First-principles data

When ScAgGa$_2$ (Fm$\bar{3}$m) is calculated with PBEsol, the calculated band gap is 0.00 eV.